With r²SCAN, we obtain for Cs2HgMnCl6 (space group R-3m, no. 166) a magnetic moment of 0.00 μB per atom.
With r²SCAN, we obtain for Eu2Cr5O10 (space group P-1, no. 2) (remark: the magnetic order is undecided) a largest atomic moment of 6.31 μB, a magnetisation of 0.56 T, a size of the spin polarisation at Fermi level of 100 % and a lead of parallel spins over the best other order of -37 meV per magnetic atom.